First-principles data

| Compound | Space group | System | Method | Remark | Result |
|---|---|---|---|---|---|
| Al3Ir2PdZr3 | P-62m | - | r²SCAN-L | - | average volume per atom 17.5 Å³/atom |
| BaCoO6PbU | P4/nmm | - | PBEsol+SOC | doubtful | electronic density of states near the Fermi level (within about 0.4 eV) 0.596 states/eV per atom |
| FH3Si | P21/c | strained +1.5% in shear between [001] and [010] | r²SCAN+D4 | - | total energy per atom referenced to zero strain 0.022 meV atom⁻¹; shear stress 0.043 GPa |
| AlBiGa2N4 | Ama2 | - | revPBE0 | doubtful: it includes the strain energy of another functional's geometry | energy difference ΔE with respect to the I-4 ordered configuration 1.503 meV atom⁻¹ |